First-principles data

KLiZnO2 [C2/m] | PBE0 | calculated max. energy gap near EF: 4.668 eV | calculated electronic gap between occupied and empty levels: 4.668 eV
Cd2Zn6S5Se3 [P3m1, #156], S_Se⁰ (next to 4 Cd), periodic cell with 48 atoms | HSE06 | calculated max. energy gap near EF: 2.120 eV | calculated electronic gap between occupied and empty levels: 2.120 eV